LDA run on face-centered cubic gold, +1.5% biaxial strain parallel to (111) (remark: doubtful) finished: strain energy per atom = 3.064 meV per atom
LDA run on C3IN [P21/m] finished: lowest zone-center optical phonon frequency (negative if imaginary) = 34.50 cm-1
GGA-PBEsol run on zirconium titanium carbide (ZrTiC) [Pmmn, no. 59] finished: volume = 15 A^3/atom
r2SCAN+SOC run on NbAuAl2 [P4/mmm], +1% biaxial strain in the (100) plane finished: DOS within ~0.2 eV of EF = 0.323 states/eV per atom, mean Fermi velocity ⟨vF⟩ = 4.816 10⁵ m/s, strain energy per atom = 2.225 meV per atom, average in-plane stress (tensile positive) = 2.212 GPa
GGA-PBEsol run on ZrHfGe₂O₈ [I4̄m2, no. 119] finished: directionally averaged long-wavelength refractive index = 2.108, optical anisotropy Δn (ne − no) = 0.118
LDA run on HfSi₂S₆ [P3̄1m, no. 162] finished: conduction-band effective mass = 0.50 mₑ
MACE-MPA-0 (machine-learned potential) run on Mg₂PN₃ [Cmc2₁, no. 36] finished: formation energy per atom = -1.0 eV/atom
MACE-MPA-0 (machine-learned potential) run on MgYCu4 [F-43m] finished: lowest zone-center optical phonon frequency (negative if imaginary) = 101.1 cm-1